Calculated properties

HSE run on sapphire (Al2O3), magnesium–fluorine complex (Mg_Al–F_O), charge +1, spin 1/2, about C1 symmetry, nucleus: Mg with 1 F at 1.93 Å and 5 O at 1.93 to 2.22 Å, part of the defect, 2.22 Å from the atom with the most spin (remark: HSE06, which gave the structure, may spread the hole too far; the isotropic part lacks core polarization) finished: principal value of A(²⁵Mg) with the lowest magnitude = 1.38 MHz, intermediate-magnitude principal value of the ²⁵Mg hyperfine tensor = 3.03 MHz, principal value of A(²⁵Mg) with the greatest magnitude = 3.04 MHz
HSE run on monoclinic O2Zr (#14), germanium–chlorine complex (Ge_Zr–Cl_O), minimum-energy configuration at every charge state (remark: not checked against measurements) finished: CTL (+1/-1) referenced to the valence band edge, cell volume changed hydrostatically by -1.5% = 3.957 eV, CTL (+1/-1) referenced to the valence band edge, cell volume changed hydrostatically by +1.5% = 3.874 eV, (+1/-1) charge transition level above the VBM at +2% biaxial strain in the (001) plane = 3.632 eV, defect level E(+1/-1) − E_v, uniaxially stressed along [100] to -1% strain = 3.947 eV, defect level E(+1/-1) − E_v, uniaxially stressed along [100] to +1% strain = 3.874 eV
DD-r2SCAN run on α-quartz O2Si (#154), lithium–gallium complex (Li_i–Ga_Si), minimum-energy configuration at every charge state (remark: not checked against measurements) finished: relaxation volume (charge state +1, electron reservoir at the VBM) = 12.9 Å^3, relaxation volume in charge state +1 with the Fermi level at the conduction band minimum = 33.6 Å^3
r2SCAN+rVV10//rev-vdW-DF2 run on elementary step SiHN(C(CH3)(NCH3))(CH3)* → SiH* + Me-amd* on the (0001) surface of cobalt, Me-amd: N,N'-dimethylacetamidinate (remark: not checked against measurements) finished: ΔE_rxn (species adsorbed separately) = -0.02 eV
harmonic transition-state theory on RPBE//rev-vdW-DF2 run on H loss from adsorbed CH3OH to give CH2OH* and H* on Ru(0001) after preadsorption of 1.9 C5H5 per nm², cell cross-section 1.59 nm^2 (remark: any barrier to entering the layer is left out) finished: common logarithm of the reaction probability per surface collision from the gas phase at 300 °C, layer blocking not included = -12.8
r2SCAN+rVV10 run on hydroxylated MgO(111), with 13.1 bridging OH per nm², after replacing 9.8 OH per nm² by F, 0.92 nm² cell finished: vacuum potential energy step change from the unmodified surface, relative to the deep-slab potential = 2.97 eV
PBEsol ΔSCF on r2SCAN geometries run on hexagonal La2O3 (P-3m1), Cu on La's site, charge 0, atom: O with 1 Cu at 1.90 Å and 5 La at 2.67 to 3.25 Å, 1.9 Å from the defect (remark: such values missed their lab check) finished: O 1s XPS chemical shift vs. the equivalent site in the defect-free crystal = 0.58 eV, O 1s core-level binding energy shift relative to the average over O sites in the perfect crystal = 0.32 eV
binary-encounter-Bethe (BEB) theory on G0W0 levels//ωB97X-D3(BJ) run on gaseous SnCl(NH2), name: amidochlorotin (remark: not checked against measurements) finished: ionization rate constant K_iz for Maxwellian electrons at T_e = 2 eV = 4.2e-16 m³/s, ionization rate constant K_iz for Maxwellian electrons at T_e = 3 eV = 3.2e-15 m³/s, ionization rate constant K_iz for Maxwellian electrons at T_e = 5 eV = 1.9e-14 m³/s, ionization rate constant K_iz for Maxwellian electrons at T_e = 10 eV = 8.8e-14 m³/s
r2SCAN+rVV10//rev-vdW-DF2 run on the reaction SiH3N(CH3)2* → N(CH3)2* + SiH3* on Si-terminated TaSi2(10-12) precovered with 3.9 N(CH3)2 per nm², 1.53 nm² cell (remark: the same calculation in rev-vdW-DF2 missed its lab check on clean surfaces' barriers; an adsorbed state may be short-lived; it may split as it lands; the barrier may be far too high, as the path may not begin at the reactant's lowest pose; the layer rearranges into a higher form than its reference, and a lower one may exist; a lower path, on which other bonds change too, may exist) finished: energy barrier for the surface reaction from the adsorbed initial state = 1.17 eV
GGA-PBEsol run on wurtzite GaN alloyed with Li and Zr at 12.5% and 25% of the cation sites, respectively, zero pressure, single Ga30Zr12Li6N48 SQS realization, lowest switching path found with all atoms free to move independently, 48 f.u. (remark: not checked against measurements) finished: energy barrier to polarisation reversal, ΔE_b = 60.9 meV per formula unit
r²SCAN run on zirconium silicide ZrSi2 (#63), vacancy-assisted bismuth migration, Si-site substitution with a V_Si partner, c < a < b setting finished: Bader charge on Bi in the most stable configuration = -0.38 e, magnetic moment of the bismuth atom in the minimum-energy configuration = 0 μB, ground-state relaxation volume = 9.2 Å^3, minimum Bi-Si distance in the ground state = 2.79 Å, minimum Bi-Zr distance in the ground state = 2.85 Å
harmonic transition-state theory on r2SCAN+rVV10//rev-vdW-DF2 run on (CH3)3CNH2* → CH3C(CH2)(CH3)NH2* + H* on Mo(110) precovered with 5.3 I/nm², cell cross-section 1.12 nm^2 (remark: the same calculation in rev-vdW-DF2 missed its lab check on clean surfaces' barriers; any barrier to entering the layer is left out; may be too fast, as any rise to the separated fragments isn't counted) finished: common logarithm of the reaction probability per surface collision from the gas phase at 300 °C, layer blocking not included = -5.4
HISS run on Cl at an interstitial site in a-InGaZnO4, at a site where it rests at charge -1 as a chloride ion, with Cl bonded to Ga at 2.47 Å, In at 2.67 Å, Zn at 2.76 Å, In at 2.97 Å, Fermi level at the conduction band minimum, against ½Cl2 (remark: a learned potential made the glass; not checked against measurements; one site in one model) finished: formation energy in charge state -1 = -1.36 eV
rev-vdW-DF2 run on reaction cyclo[CH(SiI)CHCHCHCH]* → cyclo[CH(Si)CHCHCHCH]* + I* on Si-terminated HfSi(210) (axes b < c < a) (remark: this method missed its lab check) finished: energy barrier for the surface reaction from the adsorbed initial state = 0.24 eV
TASK on r2SCAN geometries run on MgZnO2 (Pmc21) with 3.12% of the O sites occupied by Cl (1.3×10²¹ cm⁻³), ordered alloy, periodic array of neutral dopants, site beside 2 Mg and 2 Zn, at the undoped r2SCAN lattice, site symmetry m, no spin-orbit coupling (remark: not checked against measurements; another form is close in energy, and other methods may prefer it) finished: electron Fermi energy referenced to the conduction band edge = 1.002 eV
HSE06 (partly with r2SCAN force constants) + T-matrix and Boltzmann transport run on Si, molybdenum on a lattice site (Mo_Si), net charge -1, 1 unpaired e⁻, 1E20 defects/cc, free-carrier scattering omitted (remark: the same calculation in r2SCAN missed its lab check on dopants that give free carriers; leaves out scattering by the defect's spin or reorientation; from a small supercell, whose images affect the defect strongly; the force constants are rough) finished: suppression of the phonon thermal conductivity at 300 K = 56 %, increase in thermal resistivity at 300 K = 7.3 m K/kW
HSE run on monoclinic HfO2 (P21/c), S on O's site next to Ta on Hf's site, charge -1, spin 1, on the O site with 3 Hf at a mean 2.08 Å, about C1 symmetry, nucleus: Hf with 6 O at 2.04 to 2.34 Å and 1 S at 2.37 Å, 4.41 Å from the atom with the most spin (remark: hardly checked against measurements for such a metal; the isotropic part lacks core polarization) finished: principal component of A(¹⁷⁷Hf) with the smallest absolute value = 9.62 MHz, ¹⁷⁷Hf principal hyperfine coupling constant (middle by magnitude) = 10.4 MHz, principal component of A(¹⁷⁷Hf) with the largest absolute value = 11.7 MHz
HSE run on hafnium zirconium oxide HfZrO4 (#7), strontium-for-hafnium substitution (Sr_Hf), N↑ − N↓ equivalent to 1 μB at q = +1 and 0 μB at q = 0 (remark: the same atoms are lower as another defect; such values missed their lab check) finished: ħω_eff, charge state q = +1, along the +1/0 configuration coordinate = 33 meV, ΔE_rel at q = 0, initial geometry q = +1 = 1.48 eV, Huang–Rhys factor for lattice relaxation after the charge-state change +1 → 0, evaluated in charge state 0 = 38, ħω_eff, charge state q = 0, along the +1/0 configuration coordinate = 35 meV, emission FWHM at 0 K for electron capture in charge state +1 = 0.63 eV
rev-vdW-DF2 run on adsorbed I atom on the Si-terminated NiSi2(111) surface precovered with 15.6 Ni atoms/nm², cell cross-section 1.15 nm^2 (remark: this method missed its lab check on clean surfaces) finished: adsorption energy ΔE_ads (exothermic negative) = -2.90 eV, change in E_ads with respect to the pristine surface (positive = less strongly bound) = -0.39 eV
r2SCAN on HSE06 geometries run on gallium nitride GaN, fluorine–arsenic complex (F_N–As_N), charge +1, spin 1/2, about C1 symmetry, nucleus: N with 4 Ga at 1.92 to 1.96 Å, 3.37 Å from the atom with the most spin, mean of 2 alike (remark: this charge is never the stable one) finished: Voronoi spin population of the atom = 0.066 electrons
HSEsol run on wurtzite AlN (P63mc), Mg on Al's site next to Zr on Al's site, in its lowest form at each charge (remark: not checked against measurements) finished: (0/-1) defect level above the top of the valence band = 5.04 eV, pressure coefficient of the energy separation from the VBM up to the (0/-1) level = 9 meV/GPa, pressure derivative of the (0/-1) level depth below the conduction-band minimum = 34 meV/GPa
transition-state theory on r2SCAN+rVV10 run on single adatom of Cu at a step of type A (square microfacet) on Re(0001) (remark: this method missed its lab check on barriers) finished: jump rate per path over the step edge to the lower terrace at 25 °C = 1.2e+06 s⁻¹, jump rate per path over the step edge to the lower terrace at 100 °C = 2.2e+07 s⁻¹, jump rate per path over the step edge to the lower terrace at 250 °C = 6.1e+08 s⁻¹, jump rate per path over the step edge to the lower terrace at 400 °C = 3.9e+09 s⁻¹
HSE06+rVV10 on r2SCAN+rVV10 geometries run on one Hf atom on free-standing monolayer 1H-WSe2 with two neighbouring empty Se columns (remark: the same calculation in r2SCAN+rVV10 missed its lab check) finished: penetration transition-state energy vs. free atom = -5.51 eV, energy of the penetration transition state referenced to the adatom on the pristine sheet = -3.86 eV
r²SCAN run on interfacial Pt in the Rh(111)/SiO2(0001) coincidence interface (crystalline SiO2, α-quartz structure, O-terminated), 1 solute per 0.81 nm², 13:4 surface unit cell match, twist angle 13.9°, SiO2 strain -1.5% and -1.5% (remark: not checked against measurements; an idealized interface, with no sites tried inside the SiO2) finished: E_seg,min (from a bulk Rh substitutional site, negative if bound) = -0.14 eV
HSE run on rutile O2Sn, carbon-for-oxygen substitution (C_O), net magnetization 1 μB (q = +5), 0 μB (q = +4), metastable geometry for q = +4 (remark: it has rearranged away from the named sites; one charge is never the lowest (negative U); the same atoms are lower as another defect; an unsure charge correction; from an extrapolated curve; such values missed their lab check) finished: ΔE_rel at q = +4, initial geometry q = +5 = 0.69 eV, Huang–Rhys factor for lattice relaxation after the charge-state change +5 → +4, evaluated in charge state +4 = 28
ωB97M-V/SMD//B3LYP-D4 run on silicon nitride wet-etch step in which two HF molecules cleave the Si-N bond of the model cluster Si(NHSiH3)(NH2)2-NH2 in water, 3 more waters included explicitly, 1 mol dm⁻³ etchant with its components already associated, proceeds associatively (remark: this method missed its lab check; the change with temperature is unreliable; ωB97M-V's Si-N barriers are far below those from measured etch rates) finished: effective activation Gibbs energy at 80 °C (maximum rise above the lowest preceding minimum, reactants and off-path minima included) = 43.4 kJ/mol, log10 of the reaction rate per bond in 1/s from the Eyring equation at 80 °C with the preassociated etchant complex at 1 M = 6.5
CCSD(T)//ωB97X-D3(BJ) run on gas-phase ion-pair formation e⁻ + HfCp(OH)2 → Hf(OH)2⁺ + Cp⁻ + e⁻ (remark: not checked against measurements) finished: thermodynamic threshold energy at 0 K = 9.04 eV
r2SCAN on r2SCAN+rVV10 geometries run on TiN(111) with NH adsorbed at 100% of the lattice positions that the next N atoms would occupy, adsorbed product of the step N-H* + SiCl4 → N-SiCl3* + HCl, adsorbed at a surface density of 1.08 × 10¹⁴ per cm² (remark: an idealized termination; the product may have lower forms) finished: work function with the adsorbate present = 3.73 eV
binary-encounter-Bethe (BEB) theory on G0W0 levels//ωB97X-D3(BJ) run on gaseous GeO(OH)2, name: dihydroxooxogermanium (remark: not checked against measurements) finished: ionization rate constant K_iz for Maxwellian electrons at T_e = 2 eV = 1.2e-16 m³/s, ionization rate constant K_iz for Maxwellian electrons at T_e = 3 eV = 1.2e-15 m³/s, ionization rate constant K_iz for Maxwellian electrons at T_e = 5 eV = 8.7e-15 m³/s, ionization rate constant K_iz for Maxwellian electrons at T_e = 10 eV = 5.1e-14 m³/s
B3LYP-D4/C-PCM run on Si-N bond scission by aqueous HF in Si(NHSiH3)(NH2)2-NH2 (a model cluster for Si3N4), extra explicit waters: 3, etchant: 1 M, mechanism: associative (remark: this method missed its lab check; ωB97M-V's Si-N barriers are far below those from measured etch rates) finished: free energy difference at 25 °C between the two points that fix the ωB97M-V barrier (upper minus lower) = 16.0 kJ/mol
r²SCAN run on [1-100] symmetric tilt grain boundary with (11-21) boundary plane in hcp Ti, boundary-normal tension at 0 K under lateral constraint, 36-site bicrystal (narrowest 5.1 Å across), GB-to-GB distance 13 Å, 450 eV cutoff energy, strain relative to the clean cell's length (remark: a lower structure of the boundary may exist; the cell's two boundaries interact) finished: maximally elongated Ti–Ti bond length at maximum stress = 3.91 Å, maximum cavity radius at peak stress, measured to the closest nucleus = 2.1 Å, maximum lateral displacement between neighbouring atoms at peak stress = 0.7 Å
r2SCAN+rVV10 run on bare iridium (111) substrate, gain peak (mostly the antisymmetric deformation of CH3 bonded to N) in the infrared difference spectrum (after less before, reacting groups only, field normal to the surface, 20 cm-1 line width) of the step SiMe3* → SiMe2* + Me* (earlier: SiMe3(NMe2) dissociates at its bond to NMe2), supercell cross-section 1.0 nm² (remark: not checked against measurements; the product may have lower forms) finished: increase in I_IR per cell, reported as one line of the same peak amplitude = 2.8 km/mol